First-principles data

* gallium nitride, complex of O on the N site and Li on the Ga site (ON–LiGa), charge +1, spin 1, about C1 symmetry, nucleus: Ga with 4 N at 1.93 to 1.95 Å, 1.95 Å from the atom with the most spin, the 2nd highest in isotropic coupling's size of 3 such: PBEsol on HSE06 geometries ⁶⁹Ga quadrupole coupling constant 10.2 MHz, atomic spin population (Voronoi partitioning) -0.001 electrons
* β-Ga2O3, Tc replacing Ga, charge +2, spin 1, on the Ga site with 6 O at a mean 2.00 Å, about C1 symmetry, nucleus: Ga with 4 O at 1.82 to 1.87 Å, 3.39 Å from the atom with the most spin: r2SCAN on HSE06 geometries ⁶⁹Ga quadrupole coupling constant 20.4 MHz, atomic spin population (Voronoi partitioning) 0.007 electrons